## B2Ru2Tb (No. 139), uniaxially strained by -1% along [110]
HSEsol results
atomic volume: 14 A^3/atom